crystal; case; method; remark; middle-anion height above the mean metal plane at s = 4.38 Å [Å]
2D α-In2Se3-like GaInS2Se with the bottom-to-top atomic sequence S-Ga-Se-In-S; polar form with its fourfold metal at the bottom, uniform polarization reversal at fixed lattice, starting from fourfold metal below and sixfold above, s = path length over all atoms; r2SCAN+rVV10; not checked against measurements; -0.45